DFT results

At the r2SCAN+rVV10 level, NpTl₂GeS₄ (P2/m, monoclinic) shows a modulus of the Np atomic spin moment with SO coupling of 2.79 Bohr magnetons.
According to r2SCAN+rVV10, OsLi₂RbCl₈ (P1̄, triclinic) has a modulus of the Os atomic spin moment with SO coupling of 1.50 Bohr magnetons.
At the r²SCAN level, GaAuTi (Cmcm, orthorhombic) shows a modulus of the Ti atomic spin moment with SO coupling of 0.19 Bohr magnetons.
According to r²SCAN, BiPdTi₆ (Pm3̄, cubic) has a modulus of the Ti atomic spin moment with SO coupling of 0.30 Bohr magnetons.
At the r2SCAN+U level, Fe₂Te₃O₉ (Pnma, orthorhombic) shows a modulus of the Fe atomic spin moment with SO coupling of 3.98 Bohr magnetons.
At the r²SCAN level, ReNbNa₂O₆ (P2₁/c, monoclinic) shows a modulus of the Re atomic spin moment with SO coupling of 0.54 Bohr magnetons.
According to r²SCAN, Pu₂CdBa₃O₉ (P3̄m1, trigonal) has a modulus of the Pu atomic spin moment with SO coupling of 2.56 Bohr magnetons.
At the r²SCAN level, NpBa₃NaO₆ (R3̄c, rhombohedral) shows a modulus of the Np atomic spin moment with SO coupling of 1.69 Bohr magnetons and a net spin magnetisation including spin-orbit coupling of 1.88 μB per formula unit.
At the r²SCAN level, NpPtBaO₆ (P312, trigonal) shows a modulus of the Np atomic spin moment with SO coupling of 0.97 Bohr magnetons and a net spin magnetisation including spin-orbit coupling of 0.94 μB per formula unit.
According to r²SCAN, MnCoPt6 (C2/m) has a modulus of the Mn atomic spin moment with SO coupling of 4.03 Bohr magnetons, a modulus of the Co atomic spin moment with SO coupling of 2.29 Bohr magnetons, a modulus of the Pt atomic spin moment with SO coupling of 0.26 Bohr magnetons and a net spin magnetisation including spin-orbit coupling of 7.72 μB per formula unit.
At the r2SCAN+U level, BiFe₂CmO₆ (Pmc2₁, orthorhombic) shows a modulus of the Fe atomic spin moment with SO coupling of 3.93 Bohr magnetons and an absolute local spin moment on curium including SOC of 6.20 Bohr magnetons.
According to r²SCAN, K2PdPuO6 (I4/mmm) has a modulus of the Pd atomic spin moment with SO coupling of 0.38 Bohr magnetons and a net spin magnetisation including spin-orbit coupling of 0.91 μB per formula unit.
According to r²SCAN, Pt₉FeZr₂ (P4/mmm, tetragonal) has a modulus of the Fe atomic spin moment with SO coupling of 3.66 Bohr magnetons.
At the r²SCAN level, PtNi₂V (I4/mmm, tetragonal) shows a modulus of the V atomic spin moment with SO coupling of 0.74 Bohr magnetons.
According to r2SCAN+rVV10, V₄Pd₃Te₁₆ (C2/m, monoclinic) has a modulus of the V atomic spin moment with SO coupling of 1.45 Bohr magnetons and a net spin magnetisation including spin-orbit coupling of 0.22 μB per formula unit.
At the r²SCAN level, Fe2Pd8Au (Immm) shows a modulus of the Fe atomic spin moment with SO coupling of 3.55 Bohr magnetons and a net spin magnetisation including spin-orbit coupling of 9.14 μB per formula unit.
According to r²SCAN, Ni₄Co₃W (I4/mmm, tetragonal) has a modulus of the Ni atomic spin moment with SO coupling of 0.50 Bohr magnetons and a net spin magnetisation including spin-orbit coupling of 6.51 μB per formula unit.
According to r2SCAN+rVV10, NpCl₄F (I4/m, tetragonal) has a modulus of the Np atomic spin moment with SO coupling of 1.86 Bohr magnetons.
According to r2SCAN+rVV10, UCuNaTe₃ (Cmcm, orthorhombic) has a modulus of the U atomic spin moment with SO coupling of 2.04 Bohr magnetons.
At the r²SCAN level, Ni₂CoW (Cmcm, orthorhombic) shows a modulus of the Co atomic spin moment with SO coupling of 1.04 Bohr magnetons.
At the r²SCAN level, Zr₂AmLaO₇ (Imma, orthorhombic) shows a modulus of the Am atomic spin moment with SO coupling of 5.22 Bohr magnetons and a net spin magnetisation including spin-orbit coupling of 5.85 μB per formula unit.
According to r2SCAN+U, CoCu₂LaRa₂O₇ (Pmmm, orthorhombic) has a modulus of the Cu atomic spin moment with SO coupling of 0.58 Bohr magnetons and a modulus of the Co atomic spin moment with SO coupling of 1.70 Bohr magnetons.
According to r2SCAN+U, USr₂NaF₈ (I4/mmm, tetragonal) has a modulus of the U atomic spin moment with SO coupling of 2.47 Bohr magnetons and a net spin magnetisation including spin-orbit coupling of 2.91 μB per formula unit.
According to r2SCAN+U, TaCrCuO₆ (P4₂nm, tetragonal) has a modulus of the Cu atomic spin moment with SO coupling of 0.99 Bohr magnetons, a modulus of the Cr atomic spin moment with SO coupling of 1.65 Bohr magnetons and a modulus of the O atomic spin moment with SO coupling of 0.17 Bohr magnetons.